Computed values

Calculations on NaPb2NpBr8 (P2/m) with r²SCAN+rVV10 yield a local magnetic moment on Np of 3.76 μ_B.
With r2SCAN, we obtain for ScCu2Au (I4/mmm) a Sc 3d projected DOS at the Fermi level (states/eV per Sc atom) of 0.64, a Cu 3d projected DOS at the Fermi level (states/eV per Cu atom) of 0.070 and an Au 5d projected DOS at the Fermi level (states/eV per Au atom) of 0.072.